DFT results

When HfNbC2 (P4/mmm) (face: (2 1 0)) is calculated with r²SCAN, the surface energy of the most stable (210) termination is 2.28 J/m².